First-principles data

Crystal; Space group; Functional; Remark; Result
ScB₂(101̄1) on top of Hf₂N₂S(0001); -; r²SCAN+rVV10; -; "shortest nearest-neighbour distance across the interface 1.60 Å; interface dipole Δ -0.440 eV"
Ge(111) with a Hf₃Ge₂ overlayer; -; DFT (r2SCAN); -; interfacial energy per unit area (γ_int) 0.985 J/m²
a-Zr₀.₉Ge₀.₁O₂/GaN stack; -; DFT (r2SCAN); a learned potential made the glass; "insulator density 5.17 g/cc; optical dielectric constant of the insulator 4.40"
Ge₂ON₂(110)/ZnO(112̄0) heterojunction; -; r²SCAN+rVV10 with HSE06 band edges; -; "VBO (film − the substrate) -0.589 eV; CBO (film − the substrate) 1.35 eV"
Cu₂GeTe₃(010) on Ge₃N₄(101̄0); -; r²SCAN+rVV10 with HSE06 band edges; this method failed a lab check: a barrier's change between two metals on one substrate; "n-type SBH 1.76 eV; p-type SBH 2.06 eV"
AlAs0.5625P0.4375/AlAs0.9375P0.0625 on GaAs(001); -; HSE06+SOC; -; "CBO (second layer − the first layer) 0.194 eV; VBO (first layer − the second layer) -0.121 eV; theoretical Eg(first layer) 1.91 eV; theoretical Eg(second layer) 1.99 eV"
I4/m XeIF7(110) on I4/mmm Ca2ZnN2(001), fit 2; -; r²SCAN+rVV10; -; "work of separation per unit area 1.69 J/m²; shortest nearest-neighbour distance across the interface 2.28 Å; interface dipole Δ 6.84 eV"
bilayer with PtS₂ on top of HgI₂; -; r²SCAN+rVV10 with HSE06 band edges; -; CBO (top layer − the bottom layer) -0.364 eV
MnPt(110) on top of NbSe₂(0001); -; r²SCAN+rVV10; -; shortest nearest-neighbour distance across the interface 2.49 Å
SrCd₄Sn₂; Cmmm, No. 65; DFT (r2SCAN); -; bulk modulus K 48 GPa
t-ZrO₂(001) on top of Ca₂Ta₂O₇(100); -; r²SCAN+rVV10; -; "shortest nearest-neighbour distance across the interface 2.00 Å; interface dipole Δ -0.973 eV"
β-Al0.5Ga1.5O3/β-Al1.25Ga0.75O3 on β-AlGaO3(010); -; a dielectric-dependent hybrid+SOC; -; "CBO (second layer − the first layer) 0.858 eV; theoretical Eg(first layer) 5.67 eV; theoretical Eg(second layer) 6.67 eV"
Sb₂Te(0001) on top of CaMnO₃(010); -; r²SCAN+rVV10; this method failed a lab check: work of separation; work of separation per unit area 0.758 J/m²
cubic C(111) on top of hexagonal BN(0001), fit 2; -; r²SCAN+rVV10; -; shortest nearest-neighbour distance across the interface 1.51 Å
Ba₃SiO₅(112)/Y₃TaO₇(100) heterojunction; -; r²SCAN+rVV10 with HSE06 band edges; -; "VBO (film − the substrate) 0.494 eV; CBO (film − the substrate) 0.367 eV"
Sn(110) on top of hexagonal YSi₂(101̄0); -; r²SCAN+rVV10; -; "work of separation per unit area 1.40 J/m²; shortest nearest-neighbour distance across the interface 2.73 Å; work function of the film minus that of the substrate -0.0492 eV"
SnF₄(001) on top of Sc₂Te₃(001); -; r²SCAN+rVV10; -; "work of separation per unit area 0.565 J/m²; shortest nearest-neighbour distance across the interface 2.04 Å; interface dipole Δ 2.05 eV"
bilayer with PtTe₂ on top of WSeTe; -; HSE06 with r²SCAN's spin-orbit shift; -; "theoretical Eg(bottom layer) 1.49 eV; theoretical Eg(top layer) 0.646 eV"
WSe₂(0001) on top of Ge₄As₂Te₇(0001); -; r²SCAN+rVV10; -; "work of separation per unit area 0.293 J/m²; shortest nearest-neighbour distance across the interface 3.64 Å; interface dipole Δ -0.00228 eV"
Gd₃NbO₇(100)/GaP(110) heterojunction; -; r²SCAN+rVV10 with HSE06 band edges; 4f levels left out; "VBO (film − the substrate) -2.51 eV; CBO (film − the substrate) -0.460 eV"
HfMo₂(100) on top of BeS(100); -; r²SCAN+rVV10; this method failed a lab check: work of separation; work of separation per unit area 2.45 J/m²
WS₂ monolayer/As(0001) interface; -; r²SCAN+rVV10 with HSE06 band edges; this method failed a lab check: a barrier's change between two contacts, against spectra; "n-type SBH 0.614 eV; p-type SBH 1.45 eV"
Sr₂In₂O₅(100)/LaCuOSe(100) heterojunction; -; r²SCAN+rVV10 with HSE06 band edges; -; "VBO (film − the substrate) -0.912 eV; CBO (film − the substrate) -1.24 eV"
α-In₂Se₃ monolayer (octahedral In down)/Pt(110) interface; -; r²SCAN+rVV10; -; "work of separation without relaxation 1.68 J/m²; interfacial spacing 2.12 Å; work function Φ of the contact 5.31 eV; vacuum level shift on adding the 2D layer -1.28 eV"
LaSeF(101̄0) on top of monoclinic Al₂O₃(100); -; r²SCAN+rVV10; -; "work of separation per unit area 0.492 J/m²; shortest nearest-neighbour distance across the interface 1.85 Å; interface dipole Δ -0.156 eV"
Sn(100)/Ta₂O₅(100); -; r²SCAN+rVV10; this method failed a lab check: a work of adhesion's change between two substrates; "interface separation energy 0.470 J/m²; metal–substrate work of adhesion Wa (not exceeding 2σ_metal) 0.469 J/m²; θc 102 degrees"
Ba₄As₂O(001)/AlInP₂(100) [zincblende (110)] heterojunction; -; r²SCAN+rVV10 with HSE06 band edges; -; "VBO (film − the substrate) 0.561 eV; CBO (film − the substrate) -0.493 eV"
RuAl₂(001) on top of GaAs(111)B; -; r²SCAN+rVV10; -; "work of separation per unit area 1.82 J/m²; shortest nearest-neighbour distance across the interface 2.54 Å; interface dipole Δ -0.742 eV"
Cu(100) on top of CuGaSe₂(103), fit 2; -; r²SCAN+rVV10; this method failed a lab check: work of separation; work of separation per unit area 1.69 J/m²
BaSrTi₂O₆(110) [perovskite (100)] on top of Ba₂MgWO₆(100); -; r²SCAN+rVV10; -; "work of separation per unit area 2.91 J/m²; shortest nearest-neighbour distance across the interface 1.86 Å; interface dipole Δ 2.63 eV"
In(110) on top of SiC(110) [F4̄3m]; -; r²SCAN+rVV10; this method failed a lab check: work of separation; work of separation per unit area 1.86 J/m²
SnTe(110)/CuGaS₂(110) heterojunction, fit 2; -; r²SCAN+rVV10 with HSE06 band edges; -; "VBO (film − the substrate) 0.881 eV; CBO (film − the substrate) -1.05 eV"